formula, symmetry, case, theory, remark, EA [eV], measured
TlZnCl3, C2/m, "(001) surface, 19.4 Å film", HSE12, doubtful: the cell may not be fully relaxed, 2.5, -
YTiF6 (001), "Fm-3m, #225", 4.1 Å film, r²SCAN, -, 3.2, -
Cs2TeCl4Br2 (100), "I4/mmm, #139", 15.1 Å film, v2-sregTM, -, 3.7, -
BaNiF6, -, "(11-20) film, about 11 Å thick", r²SCAN, -, 7.1, -
Ga6Se5S, -, sheet, GAM, doubtful, 3.6, -
rhombohedral CrCl3, R-3, "sheet, 1 layer", mBEEF, -, 5.1, -
BaO, P63/mmc, "(10-10) surface, 15.6 Å film", r²SCAN, -, 0.8, BaO (Fm-3m): electron affinity = 1.3 eV
Rb2SnZn2Te4 (010), "C2/m, #12", 4.4 Å film, r²SCAN, -, 2.8, -
InGa3N2Sb2, R3m, "(11-20) surface, 9.5 Å film", r²SCAN, -, 4.4, -
lithium zirconium oxide (100), "Cmmm, #65", 10.5 Å film, DFT-LDA, -, 2.8, -
caesium lead triiodide (110), "Cmcm, #63", 9.0 Å film, GGA-PBEsol, -, 3.2, -
Rb3HCl2, -, "slab cut parallel to the (11-20) plane, about 9 Å thick ({110} on the underlying cubic axes), with Cs for the outermost Rb", GGA-PBEsol, -, 0.9, -
BiAsS3 (001), "Pnma, #62", 19.5 Å film, HSE, -, 4.4, -
Mg2Cd3S5 (11-20), "R-3m, #166", 3.8 Å film, r²SCAN+D4, -, 4.0, -
MgCdZn3Te5, -, "(010) film, about 9 Å thick (on the ordered crystal's own axes), with O for the outermost Te", HISS, -, 3.6, -
BaCaCdAsBi (010), "Cmc21, #36", 9.3 Å film, GGA-PBEsol, -, 1.8, -